Calculated properties

Within LDA+U, R-phase BiFeO3 (remark: not the ground state) is found to have a largest atomic spin magnetic moment of 4.120 Bohr magnetons. Experiment gives BiFeO3 (R3c) an ordered moment of 3.7 μB (perovskite, for Fe, neutron diffraction).
hexagonal Rb3CoNi2F9 (P63/mmc, No. 194) was studied in PBE+U, where its largest atomic spin magnetic moment equals 2.770 Bohr magnetons.
orthorhombic Ca2Tl3VO6 (Fddd, No. 70) was studied in PBE+U, where its largest atomic spin magnetic moment equals 0.000 Bohr magnetons.
Within PBE, MnP-type FeAs (under biaxial strain of +1.5% in the (100) plane) is found to have a largest atomic spin magnetic moment of 0.960 Bohr magnetons. In experiments on unstrained FeAs (MnP type, Pnma), the ordered moment is 0.5 μB (for Fe, double-helical spin order).